Sn2TaS4Se2, Te-for-S substitution (next to 3 Sn) in a sheet, 1 in 12 | WC (remark: doubtful: it includes the strain energy of another functional's geometry) | substitution energy 0.67 eV
Nb2O5 (C2/m, no. 12), Co-for-Nb substitution, 12.5% Co | r²SCAN | total spin moment m_s of the cell 4 Bohr magnetons | maximum spin magnetic moment on a single atom 2.373 Bohr magnetons
Al2InIr3 (P4/mmm, no. 123), neutral vacant Ir site (8-fold site), 24-atom cell | GGA-PBEsol | electronic DOS in a window of about ±0.4 eV centered on the Fermi energy 0.282 states/eV per atom
Al5AgNi4(1 0 1) (P4/mmm, no. 123), 11.3 Å film | GGA-PBEsol | electronic DOS in a window of about ±0.2 eV centered on the Fermi energy 0.452 states/eV per atom
ZnBa2Si3 (Fmmm, no. 69), Al-for-Zn substitution, 1 in 4 | r²SCAN | unit-cell parameter a 8.357 Å | unit-cell edge length b 10.29 Å | c 14.48 Å | avg. dopant–NN distance (3 neighbors) 2.467 Å | relative variation of the volume per atom 0.411 %
Hf2ZrTiSe8 (C2/m) | HSE06+D3 | mean interlayer d-spacing 6.276 Å
Sn2SiGeS4Se4 (P1, no. 1) | LDA (remark: doubtful: the gap is so narrow that the bands may be inverted) | m_h* (harmonic average over directions) 0.524 m₀
TiAl3-type Pt3V, As-for-Pt substitution (site 2 of 2), 1 in 24 | r2SCAN+D3(BJ) | electronic DOS in a window of about ±0.4 eV centered on the Fermi energy 0.756 states/eV per atom | spin polarization ratio near the Fermi energy 41.58 % | maximum spin magnetic moment on a single atom 1.520 Bohr magnetons
Mo3NbSSe7 (P3m1, no. 156), Cl-for-S substitution, 1 in 4 | r2SCAN+rVV10 | unit-cell parameter a 3.334 Å | c 25.82 Å | avg. dopant–NN distance (3 neighbors) 2.521 Å | relative variation of the volume per atom 0.052 %
beta-CdAg2I4(1 0 1) (I-42m, no. 121), 22.7 Å film | GGA-PBEsol | computed VBM–CBM gap 1.87 eV
ZrMoTe4 (Cm), sheet, 2 layers | HSE06 (remark: doubtful: the average over energy may be far from the value at the Fermi level itself, and can even change the other way) | electronic DOS in a window of about ±0.2 eV centered on the Fermi energy 0.284 states/eV per atom
NiIn2Te4 (I-4), neutral In vacancy (site 2 of 2), 35-atom cell, from the pure elements | AM05 (remark: doubtful: it includes the strain energy of another functional's geometry) | E_f 1.45 eV
Zn5Pt6Zr(0 1 0) (Cmmm, no. 65), 6.0 Å film | r²SCAN | electronic DOS in a window of about ±0.2 eV centered on the Fermi energy 0.521 states/eV per atom
Ga5Rh2 (P-1, no. 2), neutral vacant Ga site (9-fold site), 28-atom cell, Rh-rich | r2SCAN+SOC (remark: doubtful: it includes the strain energy of another functional's geometry) | E_f 0.97 eV
MnTiTe4 (P-3m1, no. 164), neutral vacant Mn site, 24-atom cell | LDA | electronic DOS in a window of about ±0.4 eV centered on the Fermi energy 0.658 states/eV per atom | spin polarization ratio near the Fermi energy 0.51 % | total spin moment m_s of the cell 6.842 Bohr magnetons | maximum spin magnetic moment on a single atom 2.733 Bohr magnetons
AlAgYCa(1 1 0) (F-43m, no. 216), 7.7 Å film | EV93 | electronic DOS in a window of about ±0.2 eV centered on the Fermi energy 0.735 states/eV per atom
CdPb4STe4 (R-3m, no. 166) | r²SCAN | electron band mass 0.19 m₀
Ti2WZr2C5 (R3m, no. 160), Al-for-Zr substitution (site 1 of 2), 1 in 8 | HSE06 (remark: doubtful: the cell isn't fully relaxed) | substitution energy 3.25 eV
LaKSiSe4 (P2_1, no. 4), neutral vacant K site, 28-atom cell, from the pure elements | r²SCAN | E_f 3.96 eV
Zr2Hf5N2 (C2/m, no. 12), B-for-N substitution, 1 in 8 | r2SCAN+D3(BJ) | electronic DOS in a window of about ±0.4 eV centered on the Fermi energy 0.824 states/eV per atom
Pb8S5Se3 (P2/m), P substituting for Se (site 1 of 2), 1 in 6 | GGA-PBEsol (remark: doubtful) | substitution energy 1.66 eV
NbO, (110)-oriented film, about 10 Å thick, with Ta for the outermost Nb | r2SCAN+rVV10 | vacuum work function 3.46 eV
Sn3TiS7Te (P3m1, no. 156), Se-for-S substitution (site 2 of 7), 1 in 21 | PET-OMAD-S (machine-learned potential) (remark: doubtful: it includes the strain energy of another functional's geometry) | substitution energy 0.19 eV
In2Pd3As (Cmc2_1, no. 36) | r²SCAN | electronic DOS in a window of about ±0.4 eV centered on the Fermi energy 0.414 states/eV per atom
GaScO3(0 0 1) (C2/c, no. 15), 7.9 Å film | HSE06 | CBM depth below vacuum 2.65 eV
Ti3Pt3Ge2Si (Imm2), neutral Ge-on-Ti antisite (site 1 of 2), 36-atom cell, from the pure elements | TM (remark: doubtful: it includes the strain energy of another functional's geometry) | E_f 2.05 eV
CrNaK2F6(1 1 0) (Fm-3m, no. 225), 11.7 Å film | HSE06 | ionization energy 6.94 eV
Ag4Au5Ge(1 0 1) (P4/mmm, no. 123), 5.7 Å film | r2SCAN+SOC | electronic DOS in a window of about ±0.2 eV centered on the Fermi energy 0.265 states/eV per atom
Nb3ScBa4O12 (Im-3m, no. 229), neutral vacant O site (next to 1 Nb and 1 Sc), 40-atom cell | r2SCAN+D3(BJ)-ATM | electronic DOS in a window of about ±0.4 eV centered on the Fermi energy 0.296 states/eV per atom
NbAuAl (P63/mmc), (11-20) surface, 8.8 Å film | HSE06 | vacuum work function 4.71 eV
ordered Zr0.5Hf0.5O2 (I4_1/a, no. 88) | GGA-PBEsol | second-order elastic constant C44 31.57 GPa | VRH Poisson's ratio 0.330
CdSn4Te5 (I4/m) | GGA-PBEsol | formation enthalpy -0.28 eV atom⁻¹